1. a-TiSi2O6, one Xe atom, at one cell's bottleneck, in a ring of 4 Ti, 4 Si and 8 O atoms, centred 1.49 Å from the nearest atom of the undisturbed glass, closest contact Xe to O 2.76 Å: r2SCAN+rVV10 (remark: a learned potential made the glass; bonds of the glass change) jump length across the barrier 6.7 Å, maximum net displacement of a glass atom in the jump over the barrier 0.7 Å, single-hop migration barrier from the shallower site (coarser settings) 1.94 eV, single-jump E_a from the more stable side (coarser settings) 2.20 eV
2. a-CaMgSi2O6, one triplet O2 molecule, at one cell's bottleneck, in a ring of 2 Ca, 4 Si and 6 O atoms, centred 1.47 Å from the nearest atom of the undisturbed glass, closest contact O to O 2.34 Å: r2SCAN+rVV10 (remark: a learned potential made the glass; bonds of the glass change; the search can miss sites where the gas takes an electron or reacts) jump length across the barrier 1.6 Å, maximum net displacement of a glass atom in the jump over the barrier 0.5 Å, single-hop migration barrier from the shallower site (coarser settings) 0.10 eV, single-jump E_a from the more stable side (coarser settings) 0.11 eV
3. hydrogenated amorphous silicon, with 10% H (modelled as H12Si108), one Xe atom, at one cell's bottleneck, in a ring of 16 Si atoms, centred 1.33 Å from the nearest atom of the undisturbed glass, closest contact Xe to H 2.43 Å: r2SCAN+rVV10 (remark: a learned potential made the glass) jump length across the barrier 5.8 Å, maximum net displacement of a glass atom in the jump over the barrier 0.5 Å, single-hop migration barrier from the shallower site (coarser settings) 2.12 eV, single-jump E_a from the more stable side (coarser settings) 2.60 eV